Simulation summary

1. MoCp(CO)2(NO) adsorbed on Mo(321) precovered with 6.6 CO per nm², 1.67 nm² cell: rev-vdW-DF2 (remark: this method missed its lab check on clean surfaces; it may split as it lands) adsorption energy penalty vs. the clean surface (positive = weaker binding) 1.32 eV
2. PbS (Fm-3m, cubic), (111) cleavage, cut between atomic planes 1.73 Å apart, with Pb outermost on one side and S on the other: DFT (r2SCAN) (remark: may depend on the slab's thickness) decohesion energy for complete rigid separation 3.041 J m-2
3. the fourth transition state in the aqueous cleavage of the Ge-O bond of Ge(OH)F2-OSiH3 (a cluster model of SiGe's oxide) by water, 3 further explicit waters, in pure water, associative path; at this point: H transfer: ωB97M-V/SMD//B3LYP-D4 Ge-O WBO (bond to leaving group) 0.47, IAO atomic charge at the Ge centre 1.77 e, leaving O atom charge (IAO) -0.89 e
4. Ge, Si_{Ge}–B_{Ge}, at the measured lattice, charge -1, C3v symmetry, local vibrational mode: the 2nd highest of 4, 2-fold degenerate: DFT (r2SCAN) Δω_harm (¹¹B→¹⁰B at defect B) 23.4 cm^-1
5. As monovacancy near the interface of Al2O3-capped, In-terminated InAs(001), 2.0 Å into the InAs from interface 1, the upper cation-terminated (001) face of InAs against Al2O3, at a site bonded to 4 In: hybrid DFT (HSE06) (remark: one site in one model; a metastable level; a nearby site is lower; a lower state of another sort isn't counted; includes a wider rearrangement of the stack; the defect moves or rebonds away from this site; not converged with the cell's size; this method missed its lab check; includes rebonding) vertical trap level above EV of InAs, charge state +1 → +2 -0.27 eV, relaxation energy after the vertical transition from charge +1 to +2 0.30 eV, ΔQ = (Σ mi ΔR_i²)^½ between charge states +2 and +1 5.8 amu^½ Å
6. isolated Ga atom on substrate-free 1H-WSe2 single layer with a same-side Se vacancy pair on nearest-neighbour sites of the upper face: RPBE on r2SCAN+rVV10 geometries (remark: not checked against measurements) Eb(top→bottom) through the sheet, referenced to the landing site 3.15 eV, energy barrier for penetration through the sheet from below, measured from the landing site 2.82 eV
7. HfSiO4 (I4_1/amd, tetragonal), point defect Zn_{Hf}, charge -1, spin 1/2, about Cs symmetry, nucleus: O with 1 Si at 1.67 Å and 1 Hf at 2.16 Å, with the most spin: hybrid DFT (HSE06) (remark: this charge is never the stable one) isotropic ¹⁷O hyperfine constant A_iso -49.5 MHz, axial component of the ¹⁷O hyperfine tensor, (A∥ − A_iso)/2 -115 MHz, CQ(¹⁷O) -12.8 MHz, electric field gradient asymmetry parameter 0.66, net unpaired spin inside the atomic Voronoi polyhedron 0.740 electrons, integrated s spin density inside the atomic PAW sphere 0.012 electrons
8. Si-H bond scission in Si(OH)3-H by HF2⁻ with NH4⁺ in water, 3 further explicit waters, etchant at 1 mol/L, its parts already together, associative path: r2SCAN-D4/SMD//B3LYP-D4 (remark: this method missed its lab check) G_rel of the reactant complex (RC) at 25 °C, with the infinitely separated reactants set to zero -0.7 kJ mol⁻¹, activation free energy from the separated reactants to the first transition state (Si–F bond formation) at 25 °C 47.7 kJ mol⁻¹, free energy of the adduct intermediate relative to the isolated reactants at 25 °C 22.2 kJ mol⁻¹, G(TS2) − G(separated reactants) for the Si–H bond-breaking and H-transfer step at 25 °C 41.0 kJ mol⁻¹, product-complex free energy at 25 °C, referenced to the free reactants -92.2 kJ mol⁻¹
9. Ge4Se3S (P-1), interstitial Na, an ordered alloy, in the growth that favours it most, with chemical potentials relative to the elements of -2.17 eV for Na: r2SCAN+rVV10 with HSE06 band edges (remark: a lower state may be missing; not checked against measurements) defect formation energy at the valence band maximum (q = +1) 1.59 eV, formation energy (EF = Eg/2) 2.32 eV
10. reaction of the SiCN model cluster Si(CH3)2(NH2)-NHSiH3 with two molecules of HF in water that breaks the Si–N bond, 3 further explicit waters, etchant at 1 mol/L, its parts already together, associative path: ωB97M-V/SMD//B3LYP-D4 (remark: this method missed its lab check) G_rel of the reactant complex (RC) at 25 °C, with the infinitely separated reactants set to zero -22.8 kJ mol⁻¹, Gibbs energy of activation for TS1 measured from the separated reactants (Si-F formation and H transfer, 25 °C) 10.6 kJ mol⁻¹, ΔG of the first intermediate (adduct) vs. separated reactants at 25 °C -31.8 kJ mol⁻¹, Gibbs free energy of TS2 (2 H transfers) relative to the separated reactants at 25 °C -10.1 kJ mol⁻¹, ΔG of the second intermediate vs. separated reactants (adduct, 25 °C) -40.1 kJ mol⁻¹, TS3 free energy vs. free reactants (Si-N bond rupture, 25 °C) -16.5 kJ mol⁻¹
11. conversion of 5 Mo(CO)6 and 3 SiH3N(CH3)2 gas molecules into one formula unit of solid Mo5Si3 plus 3 CH3NCH2, 30 CO and 6 H2 in the gas phase: ωB97M(2) with measured sublimation enthalpies and rev-vdW-DF2's formation energy of the solid (remark: the same calculation in ωB97M-V missed its lab check) enthalpy change of the reaction at 298 K 15.85 eV
12. PH3(a) → PH2(a) + H(a) on the Al-terminated (10-11) face of Ni2Al3: harmonic transition-state theory on rev-vdW-DF2 (remark: this method missed its lab check on barriers) 200 °C forward rate constant, log10(k/s⁻¹) 9.3, 300 °C forward rate constant, log10(k/s⁻¹) 9.8, 400 °C forward rate constant, log10(k/s⁻¹) 10.2, 300 °C reverse rate constant per site at unit coverages, log10(k/s⁻¹) 0.3, log10 of the reactive sticking probability at 300 °C -0.1